DFT results

optB88-vdW//r2SCAN+rVV10 run on a-SiO₂ with an OH site density of 4.1 sites/nm², reaction [C2H3O2]* + Hf(MeCp)2Me2 → Me* + [C2H3O2]Hf(MeCp)2Me (Hf(MeCp)2Me2 = dimethylbis(methylcyclopentadienyl)hafnium) at a full inhibitor layer of acetic acid (bound by AcOH + OH* → C2H3O2* + H2O; 3.4 per nm²), supercell area of 1.45 nm² (remark: not checked against measurements; an unconfirmed saddle; one patch of a glass that a learned potential made; the slab has a lower form) finished: ΔE_TS (vs. separated reactants) = 0.27 eV, energy barrier with respect to the adsorbed state = 1.40 eV